Calculated properties

Calculations on neutral V_Ni (site 2 of 3) in monoclinic PtNi3Si4 (platinum nickel silicide) [Pm] (supercell of 32 atoms) with DFT-r2SCAN yield a density of states within about 0.4 eV of the Fermi energy of 0.281 states/eV per atom.
Calculations on Hf substituting for Na in NaPd3O4 [Pm-3n] (1 in 4) with DFT-PBE yield a density of states within about 0.4 eV of the Fermi energy of 0.248 states/eV per atom.
With revPBE, we obtain for MoCoSi [Pnma] a density of states within about 0.4 eV of the Fermi energy of 0.838 states/eV per atom.
Calculations on 2H-Se2Ta [P63/mmc] with PBE+D3(BJ) (remark: doubtful) yield a density of states within about 0.4 eV of the Fermi energy of 0.644 states/eV per atom.
Calculations on neutral V_S in hexagonal HfS2Te2W [P-6m2] (supercell of 24 atoms) with rev-vdW-DF2 yield a density of states within about 0.4 eV of the Fermi energy of 0.352 states/eV per atom.
With DFT-PBE, we obtain for trigonal TaVN2 (tantalum vanadium nitride) [P31m] a density of states within about 0.4 eV of the Fermi energy of 0.224 states/eV per atom.
With DFT-PBE, we obtain for tetragonal BaCuZnAs2 (barium copper zinc arsenide) [I-4m2] a density of states within about 0.4 eV of the Fermi energy of 0.402 states/eV per atom.
Calculations on Al3B3N3Sb2P [P-62m] with DFT (LDA) (remark: doubtful) yield a density of states within about 0.4 eV of the Fermi energy of 0.069 states/eV per atom.